Calculated properties

The P–C complex (PSi–CO) in low quartz (silica) (charge +1, spin 1, about C1 symmetry, nucleus: O with 2 Si at 1.60 to 1.62 Å, 2.79 Å from the atom with the most spin) was studied in DD-PBE0 on HSE06 geometries, where its isotropic ¹⁷O hyperfine coupling a equals -1.41 MHz, its axial ¹⁷O hyperfine coupling b (A∥ = a + 2b) equals -1.90 MHz, its quadrupole coupling eQVzz/h of ¹⁷O equals -5.38 MHz and its net spin on the atom (in its Voronoi cell) equals 0.022 electrons.
Within PBEsol on HSE06 geometries, the N–N complex (NO–NO) in monoclinic hafnia (charge +1, spin 1/2, on the O site with 3 Hf at a mean 2.08 Å and the O site with 3 Hf at a mean 2.08 Å, about C1 symmetry, nucleus: O with 4 Hf at 2.15 to 2.26 Å, 5.03 Å from the atom with the most spin) is found to have an isotropic ¹⁷O hyperfine coupling a of -6.41 MHz, an axial ¹⁷O hyperfine coupling b (A∥ = a + 2b) of -1.48 MHz, a quadrupole coupling eQVzz/h of ¹⁷O of -0.84 MHz and a net spin on the atom (in its Voronoi cell) of 0.010 electrons.